First-principles data

DFT (r2SCAN) predicts that C substituting for O together with added F near the amorphous SiO2/amorphous InGaZnO4 interface (structural model 2) (2.0 angstroms inside the InGaZnO4 (amorphous) from interface 1) (remark: one site in one model; shallow levels aren't counted; includes a wider rearrangement of the stack) has a stable defect charge from VBM to CBM of amorphous InGaZnO4 of 3 e.